Calculated properties

| Crystal | Symmetry | Method | Bulk elastic modulus [GPa] |
|---|---|---|---|
| Hf15NbC8N8 | P1 | DFT-r2SCAN | 264 |